Compound; Space group; Case; Theory; Cutoff frequency for 50% of the phonon heat transport [cm⁻¹]; Cutoff frequency for 90% of the phonon heat transport [cm⁻¹]
NiScGaO4; Imma, No. 74; temp. 600 K; r²SCAN+U; 75; 200
Be2TeSe; P-4m2, No. 115; temp. 600 K; r2SCAN; 82; 148
Ca3AsCl3; Pm-3m; at 300 K; r²SCAN+rVV10; 53; 153
IrAsS; Pca2_1, No. 29; temp. 300 K; r2SCAN; 81; 126
monoclinic ZrO2; P21/c; at 600 K; r2SCAN; 104; 371
MgAl2GeN4; I-42m; at 300 K; r2SCAN; 125; 319
Ca2BiMnO6; Cmc21; at 600 K; r²SCAN+U; 46; 415
La2RhCuAs2O2; P-4m2, No. 115; temp. 300 K; r2SCAN; 97; 373
copper(III) fluoride; R-3c, No. 167; temp. 600 K; r2SCAN; 91; 267
Gd3AlCrS7; P1; at 600 K; r2SCAN; 35; 76
ZrCoBi; F-43m; at 600 K; r2SCAN; 71; 164
strontium selenogallate; Cccm, No. 66; temp. 300 K; r²SCAN+rVV10; 40; 116
α-manganese dioxide; -; temp. 300 K; r²SCAN+U; 102; 259
dicalcium ruthenate; Pbca, No. 61; temp. 600 K; r2SCAN; 75; 232
CsYbS2; P6_3/mmc, No. 194; temp. 600 K; r²SCAN+rVV10; 58; 100
CoRu; Pmma, No. 51; temp. 300 K; r2SCAN; 150; 212